DFT results

When a tin substitutional on bismuth (SnBi) (14-fold site) in Sr₈Bi₄OF₂ (space group No. 139) (1 in 8) is calculated with MACE-MPA-0 (machine-learned potential), the ΔE_sub is 0.86 eV.